Calculated properties

When AgNb5 (Cmmm) (-3% uniaxial strain along [100]) is calculated with HSE, the DOS near E_F (about ±0.2 eV) is 0.749 states/eV per atom, the energy relative to the unstrained structure is 2.865 meV per atom and the stress along the uniaxial loading direction (positive for tension) is -2.062 GPa.
We ran r²SCAN+SOC on V2TiCN2 (P-3m1) (on the lattice of TiNb2CN2) and found that its DOS near E_F (about ±0.2 eV) is 0.756 states/eV per atom.
When Sc2HfTe4 (Cmmm) is calculated with rev-vdW-DF2, the DOS near E_F (about ±0.2 eV) is 0.598 states/eV per atom.
We ran GGA-PBEsol on NbSr2O4 (I4/mmm) (-1% uniaxial strain along [110]) and found that its DOS near E_F (about ±0.2 eV) is 0.397 states/eV per atom, its energy relative to the unstrained structure is 0.581 meV per atom and its stress along the uniaxial loading direction (positive for tension) is -1.340 GPa.
We ran r²SCAN+SOC on LaCeIr2Ga6 (Amm2) and found that its DOS near E_F (about ±0.2 eV) is 0.939 states/eV per atom.
We ran LDA on Sc2SeTe (R-3m) and found that its DOS near E_F (about ±0.2 eV) is 0.542 states/eV per atom, its avg. Fermi velocity v_F is 3.410 10⁵ m/s, its modulus of rigidity (Hill average) is 43.71 GPa, its modulus of elasticity (Hill average) is 112.1 GPa, its C11 is 137.9 GPa and its C12 is 51.25 GPa.
When CrTi7 (Cmmm) is calculated with r²SCAN, the DOS near E_F (about ±0.2 eV) is 1.323 states/eV per atom.
When Al2Zr3Sc (P-4m2) is calculated with AM05, the DOS near E_F (about ±0.2 eV) is 0.837 states/eV per atom.
We ran HISS on RhZrHf4 (P4/mmm) and found that its DOS near E_F (about ±0.2 eV) is 0.680 states/eV per atom.
When Au5AgPt2 (I4/mmm) (-1% uniaxial strain along [110]) is calculated with LDA, the DOS near E_F (about ±0.2 eV) is 0.437 states/eV per atom.
We ran HISS on Pd3Fe (I4/mmm) and found that its DOS near E_F (about ±0.2 eV) is 0.294 states/eV per atom, its spin polarization around the Fermi energy is -24.92 % and its largest local spin magnetic moment μ_spin is 3.826 Bohr magnetons. When Pd3Fe (Cu3Au type, Pm-3m) is measured, the ordered moment is 2.7 μB (for Fe).
When LuCaS2 (P6_3/mmc) is calculated with LDA (VWN), the DOS near E_F (about ±0.2 eV) is 0.343 states/eV per atom.
When CrTa5 (P4/mmm) is calculated with WC, the DOS near E_F (about ±0.2 eV) is 1.246 states/eV per atom.
We ran HSE on B2 PdCu (Pm-3m) (at 12 GPa) and found that its DOS near E_F (about ±0.2 eV) is 0.224 states/eV per atom and its avg. Fermi velocity v_F is 8.654 10⁵ m/s.
When NiCu4Sn (F-43m) (on the lattice of AuCu4Sn) is calculated with r²SCAN, the DOS near E_F (about ±0.2 eV) is 0.597 states/eV per atom.
We ran LDA (VWN) on RhTi3 (Pm-3m) (on the lattice of RhAl3) and found that its DOS near E_F (about ±0.2 eV) is 1.715 states/eV per atom and its avg. Fermi velocity v_F is 2.847 10⁵ m/s.